Computed values

Crystal & Space group & System & Theory & Result \\
\hline
Ba$_2$SnTiO$_6$ & P4/mmm & started as P4/mmm & rigid-ion Morse (force field) & volume 13.4 Å³ per atom \\
diamond (C) & - & +1.2% biaxial strain in the (001) plane & PET-MAD-S 1.6 (machine-learned potential) & energy relative to the unstrained cell 5.208 meV/atom; mean in-plane stress, positive in tension 12.35 GPa \\